α-cristobalite SiO2(101) with 4.9 single silanols per nm², reaction O-SiMe2(NMe2)* + O3 → O-SiMe(NMe2)(OOOMe)* (oxidant's insertion; following O-H* + SiMe2(NMe2)2 → O-SiMe2(NMe2)* + HNMe2; the grafted Si is bonded to one O of the surface), 1.63 nm² cell by r²SCAN+rVV10 (remark: not checked against measurements) => reactant adsorption energy (negative if bound) -0.31 eV, reaction energy from separated reactants to product -2.96 eV
Ge(111) with one H on each top Ge atom, etch step (*Ge)GeBr3 + Br(g) → *Ge• + GeBr4(g) (Br• breaking the last Ge-Ge back bond; once the site has reacted with 2 HBr), in-plane supercell area: 1.25 nm2 by r²SCAN+rVV10 (remark: not checked against measurements; without the halogen atom's spin-orbit coupling) => reactant adsorption energy before reaction (negative means binding) -0.40 eV, net reaction energy including product desorption, relative to the separated reactants -1.49 eV
H-terminated Si(110) (one H per surface Si atom), etch step (*Si)(*SiH)2Si• + C2F6(g) → (*Si)(*SiH)2SiF + CF3(CF2)(g) (the dangling bond taking F from C2F6), lateral cell size: 1.25 nm² by RPBE//r²SCAN+rVV10 (remark: not checked against measurements) => E$_{ads}$ of the reactant (negative if bound) 0.05 eV, energy of the separated products relative to the separated reactants -0.47 eV, reaction energy from separated reactants to adsorbed products -0.36 eV, E$_{des}$ of the gaseous product -0.11 eV
unpassivated AlN(10$\bar{1}$0) surface, reaction WF6 → WF5* + F* (dissociative adsorption), 0.93 nm² simulation cell by HSE06-D3(BJ)//r²SCAN+rVV10 (remark: not checked against measurements) => reactant adsorption energy (negative if bound) -4.01 eV
hydroxylated α-Al2O3(0001), with 15.3 bridging OH per nm², reaction O-H* + VCl4 → O-VCl3* + HCl (first ligand exchange), 1.37 nm² cell by RPBE//r²SCAN+rVV10 (remark: not checked against measurements; other bonds change too) => reactant adsorption energy (negative if bound) -0.28 eV, overall reaction energy, from separated reactants to separated products 0.29 eV, reaction energy from separated reactants to adsorbed products, before desorption 0.18 eV, desorption energy of the volatile product 0.11 eV
(2×2) reconstruction of clean GaAs(111)B, reaction Zn(C2H5)2(g) → ZnC2H5* + C2H5* (dissociative adsorption) at two atoms of one trimer (bare As and bare As), 1.66 nm² simulation cell by RPBE//r²SCAN+rVV10 (remark: not checked against measurements) => reactant adsorption energy (negative if bound) 0.52 eV, reaction energy from separated reactants to product 0.04 eV
bare m-HfO$_2$($\bar{1}$11), reaction CCTBA → CO* + C11H10Co2O5* (dissociative adsorption), 1.31 nm² simulation cell by HSE06-D3(BJ)//r²SCAN+rVV10 (remark: not checked against measurements; a more strongly bound state lies off this path) => reactant adsorption energy (negative if bound) -1.32 eV
otherwise adsorbate-free GaN(10$\bar{1}$0) surface, reaction H2(g) + Cl* → H* + HCl(g) (exchange with a surface group; the molecule's H atom bonds to the surface group's Cl atom, and the rest of the molecule stays on the surface) at a surface Ga atom, neighbouring N site occupied by H, cell area 1.32 nm² by HSE06-D3(BJ)//r²SCAN+rVV10 (remark: not checked against measurements) => reactant adsorption energy (negative if bound) -0.21 eV, overall reaction energy, from separated reactants to separated products 1.23 eV
(0001) surface of β-Si$_3$N$_4$ terminated by OH (6.0 nm⁻²) and NH (6.0 nm⁻²), etch step (*N)SiF3 + HF(g) → *NH + SiF4(g) (HF breaking the last Si-N back bond, with a neighbouring group of the surface as the proton's relay; once the site has reacted with 2 HF), lateral cell size: 1.50 nm² by rev-vdW-DF2//r²SCAN+rVV10 (remark: not checked against measurements; the surface is metastable, as it has a lower form) => E$_{ads}$ of the reactant (negative if bound) -0.61 eV, energy of the separated products relative to the separated reactants -0.51 eV, net energy change from separated reactants to separated products at the best site located -0.70 eV, reaction energy from separated reactants to adsorbed products -0.84 eV
hydroxylated (010) surface of β-Ga$_2$O$_3$ with terminal and bridging OH densities of 5.8 and 5.8 nm⁻², respectively, reaction OH* + HCOOH → O2CH* + H2O (surface group's replacement), 1.37 nm² simulation cell by RPBE//r²SCAN+rVV10 (remark: not checked against measurements) => reactant adsorption energy (negative if bound) -0.14 eV, overall reaction energy, from separated reactants to separated products -0.11 eV, reaction energy for the lowest-energy site found, between separated reactants and separated products -0.24 eV, reaction energy from separated reactants to adsorbed products, before desorption -0.26 eV, desorption energy of the volatile product 0.15 eV
clean (110) face of GaAs, reaction AsH3(g) → AsH2* + H* (dissociative adsorption; AsH2 goes to the Ga atom and H to the Bi atom) at two bonded surface atoms (bare Ga and bare Bi), 1.35 nm² simulation cell by RPBE//r²SCAN+rVV10 (remark: not checked against measurements) => reactant adsorption energy (negative if bound) 0.00 eV, reaction energy from separated reactants to product 0.51 eV